Simulation summary

With r2SCAN, we obtain for Ti₂CoNiPt₂Zn₂ [P4̄m2, No. 115] a ΔH_f of -0.6 eV per atom.
With r2SCAN, we obtain for RbK₂ZnF₆ [P2₁/c, No. 14] a ΔH_f of -2.6 eV per atom.
Calculations on Hf2TiIn [P4/mmm] with r2SCAN yield a ΔH_f of -0.2 eV per atom.
Calculations on CaPb₂Sn₃Se₆ [C2/m, No. 12] with r²SCAN+rVV10 yield a ΔH_f of -0.8 eV per atom.
With r2SCAN, we obtain for PdAuF6 [P21/c] a ΔH_f of -1.3 eV per atom.
Calculations on RbAs₂Cl₈ [C2/m, No. 12] with r²SCAN+rVV10 yield a ΔH_f of -1.0 eV per atom.
Calculations on TiTa₂Nb₂B₆ [Cmmm, No. 65] with r2SCAN yield a ΔH_f of -0.9 eV per atom.
With r2SCAN, we obtain for BaGeReO6 [P312] a ΔH_f of -2.2 eV per atom.